DFT results

When Ni at the Σ11 (113)[1-10] symmetric tilt grain boundary in fcc Rh (substituting for Rh, 8.35 solute atoms per nm²) is calculated with GGA-PBEsol (remark: the functionals differ on the solute's moment), the magnetic moment of the Ni solute is 0.00 μ_B.